First-principles data

the gas-phase dissociative electron attachment e⁻ + Zn(nBu) → Zn + nBu⁻ was studied in r²SCAN-D4//ωB97X-D3(BJ) (remark: not checked against measurements), where its thermochemical threshold energy at 0 K equals 0.69 eV.
A Ga dopant on a Si site neighboring the H interstitial in quartz (SiO₂) [No. 154] (charge -1, spin 1/2, about C1 symmetry, nucleus: Ga with 3 O at 1.82 to 1.93 Å, part of the defect and with the most spin) was studied in r²SCAN on HSE06 geometries (remark: this charge is never the stable one), where its quadrupole coupling eQVzz/h of ⁶⁹Ga equals 19.6 MHz and its net spin on the atom (in its Voronoi cell) equals 0.552 electrons.